Simulation summary

When Mg on Al's site next to Zr on Al's site in alpha-Al2O3 [R-3c] (charge +1, spin 1/2, about C1 symmetry, nucleus: Al with 6 O at 1.81 to 2.01 Å, 1.84 Å from the atom with the most spin) is calculated with PBEsol on HSE06 geometries (remark: the isotropic part lacks core polarization), the a_iso(²⁷Al) is -18.1 MHz and the ²⁷Al anisotropic hyperfine constant b (A∥ = a + 2b) is 0.52 MHz.
We ran r²SCAN on HSE06 geometries on a complex of a magnesium-on-hafnium substitution and a silicon-on-hafnium substitution in baddeleyite-type HfO₂ (charge -1, spin 1/2, about C1 symmetry, nucleus: O with 1 Si at 1.83 Å and 2 Hf at 2.10 to 2.11 Å, 2.47 Å from the atom with the most spin) (remark: this charge is never the stable one) and found that its ¹⁷O quadrupole coupling constant is -2.74 MHz and its local spin population from Voronoi analysis is 0.022 electrons.
When the band of the skeletal bend at N bonded to two C and Si (mixed with the skeletal bend at Si bonded to two C, N and O; one mode per cell) at the reacting site after the step O-H* + SiMe3(NEt2) → O-SiMe2(NEt2)* + CH4 on SiO₂ (amorphous, surface OH: 4.1 nm⁻²) (1.5 nm² surface cell) is calculated with r²SCAN+rVV10 (remark: such values missed their lab check in r2SCAN+rVV10; one small patch, and a learned potential made the glass; the product may have lower forms), the harmonic wavenumber is 530 cm-1 and the ω_harm (D in place of H) is 477 cm-1.